Simulation summary

| Compound | Symmetry | Case | Theory | Remark | Density of states within about 0.4 eV of the Fermi energy [states/eV per atom] |
|---|---|---|---|---|---|
| tetragonal InLiO | P4/mmm | - | DFT (PBE) | - | 0.163 |
| orthorhombic NbMoTe₄ | Pmma | external pressure of 2 GPa | DFT-LDA | doubtful | 0.529 |